Simulation summary

O vacancy in the vicinity of the a-InGaZn$_{4}$O$_{7}$/a-HfO$_{2}$ interface, z = 1.0 Å into a-HfO$_{2}$ (z = 0 at interface 1), bonding neighbors: 2 Hf, 1 Zn
functional: HISS
remark: one site in one model; a metastable level in HSE06; a charge may be bound only by the small cell; the same calculation in HSE06 missed its lab check
E(+1/0) − E$_{V}$, with E$_{V}$ of amorphous InGaZn$_{4}$O$_{7}$: 3.25 eV

oxygen interstitial close to the amorphous Al$_{2}$O$_{3}$/amorphous InGaZn$_{4}$O$_{7}$ interface, 5.4 Å inside a-Al$_{2}$O$_{3}$ from interface 2, coordinated by 1 O (q = +2) or 4 Al (q = -2)
functional: HISS
remark: one site in one model; a metastable level in HSE06; the same calculation in HSE06 missed its lab check
E(+2/+1) − E$_{V}$, with E$_{V}$ of amorphous InGaZn$_{4}$O$_{7}$: 1.37 eV